Calculated properties

- NbS in P$\bar{3}$m1, No. 164, carbon substituting for sulfur (C$_\text{S}$), 1 out of 18: MACE-MPA-0 (machine-learned potential) substitutional energy 1.23 eV
- rock-salt ZnO in Fm-3m, Cd substituting for Zn, 1 in 16: r2SCAN meta-GGA a 4.300 Å, average bond length at the dopant site (6 nearest neighbors) 2.255 Å, ΔV/V (per-atom volumes) 2.271 %
- LuPO$_4$ in I4$_1$/a, No. 88: r2SCAN+rVV10 theoretical minimum direct energy gap 6.638 eV [experimental value: LuPO4 (I41/amd): band gap 8.27 eV (approximate value)]
- Ta7Ir6 in R-3m, (10-11) surface, 13.4 Å film: HSE03 (remark: doubtful: it includes the strain energy of another functional's geometry) surface formation energy 3.01 J m⁻²
- HfZrMo in I4mm, No. 107, (100)-oriented surface, slab thickness = 6.7 Å: SG4 (remark: doubtful: it includes the strain energy of another functional's geometry) surface formation energy 2.21 J m⁻²
- MgSc$_2$VO$_6$ in P1, No. 1, neutral vanadium self-interstitial, 30-atom supercell, elemental reference states: GGA-PBEsol energy of formation 0.40 eV
- Ag$_2$TeI$_6$ in P$\bar{3}$1m, No. 162, nanosheet, 1 ML: r2SCAN meta-GGA theoretical minimum direct energy gap 1.916 eV
- BaCuCrTe3 in P21/m, (010) surface, 8.4 Å film: r2SCAN meta-GGA WF 4.17 eV
- GeSiO$_4$ in Cmmm, No. 65, (010)-oriented surface, slab thickness = 6.1 Å: HSEsol theoretical energy band gap 4.58 eV
- YSc$_2$N$_3$ in P2$_1$/m, No. 11: HSE06 hybrid DFT a 5.680 Å, unit-cell edge length b 3.270 Å, c 8.008 Å, calculated density 4.931 g/cc, average distance from each atom to its closest neighbor 2.255 Å, β (conventional cell) 90.00 °
- LaAg2Sn in P63/mmc: GGA-PBEsol lowest zone-centre optic mode frequency (negative when imaginary) 58.77 1/cm
- GdInO$_3$ in P6$_3$cm, No. 185, zinc substituting for indium (Zn$_\text{In}$), 1 out of 6: GGA-PBEsol substitutional energy 1.89 eV